Simulation summary

At the optB86b-vdW level, Ti₃N₃ICl₂ (space group Pmmm) shows a mean atomic volume of 17.7 A^3/atom.

According to r2SCAN, of the electrons alone, at long wavelengths, ordered Na₀.₅Li₁.₅ZrN₂ (space group P3m1) has a n of 2.633 and a double refraction of 0.338.

According to r2SCAN+rVV10, Cs2PdI4 (space group Immm) has a mean atomic volume of 53.2 A^3/atom.

According to r2SCAN+rVV10, SnTe (space group R3m) has a ρ_calc of 6.40 g cm⁻³, an energy relative to competing phases of -56 meV/atom and an E_coh per atom of 3.27 eV per atom. In the lab, SnTe (Fm-3m) shows a density of 6.445 g/cm³ (single crystal, 300 K) and a cohesive energy of 568 kJ/mol (heats of formation).

At the r2SCAN, averaged at 300 K level, ordered Mg₀.₅Zn₀.₅SiO₃ (space group C2/c) shows an average hole effective mass of 3.36 m_e.

According to DFT (PBEsol), Mg₂Pd₂Sn (space group R3̄m) has a net spin moment of 0.00 μB/atom.

At the r2SCAN meta-GGA level, Tl₂SeS₂ (space group Imm2) shows a high-frequency relative permittivity of 8.43, a lowest zone-center optical phonon frequency of -50 cm^-1 and a highest Γ-point phonon frequency including LO–TO splitting of 359 cm^-1.

According to DFT (PBE), Ta2BSe2 (space group P-3m1) (wavelength: 633, thickness: 10) has a smallest principal plasma frequency ħω_p of 0.49 eV, a spectral reflectance at 633 nm of 31 %, a localised surface plasmon Q factor (−ε1/ε2) for 633 nm light of 0.00, a lightness index L* of 66, a red–green coordinate a* of -4 and a b* color value (+ yellow, − blue) of -1.

According to r2SCAN, for the best-conducting or the mean polarisation, SrMg2Hg (space group Cmcm) has an energy of the lowest-lying plasmon mode for the most conducting or the mean polarization of 9.18 eV.

At the r2SCAN meta-GGA level, Ga2SiO5 (space group P21/m) shows a mean atomic volume of 11.9 A^3/atom.

At the DFT-LDA level, BaSiN₂ (space group Cmce) shows a ρ_calc of 5.52 g cm⁻³.

At the HSE06 hybrid DFT level, Zn₂GeMo₂O₈ (space group P6₃cm) shows a computed smallest valence-to-conduction band separation at the same k-point of 3.05 eV.